Calculated properties

crystal  space group  theory  result
GdC4  P21/c  r²SCAN  density 5.85 g/cm³; cohesive energy 7.06 eV/atom; states at Fermi level 0.27 per eV per atom
Pd3NiS4  P42/m  r²SCAN  shear modulus 37 GPa; Young's modulus 101 GPa
InAuTm  P-62m  r²SCAN  bulk modulus 99 GPa
AuBi2O4Br  I4/mcm  r2SCAN+rVV10  density 9.18 g/cm³; cohesive energy 3.67 eV/atom